First-principles data

Within r2SCAN meta-GGA, Th$_2$In (space group I4/mcm, No. 140) is found to have a shear modulus of 28 GPa and a Young's modulus of 74 GPa. La$_3$Ti$_4$O$_{12}$ (space group Amm2, No. 38) was studied in DFT (PBE), where its shear modulus equals 83 GPa and its Young's modulus equals 213 GPa. Within DFT (PBE), perovskite-type TmRh3B is found to have a shear modulus of 91.6 GPa and a Young's modulus of 237 GPa. YNpCN (space group P4/nmm, No. 129) was studied in r2SCAN meta-GGA, where its shear modulus equals 86 GPa and its Young's modulus equals 216 GPa.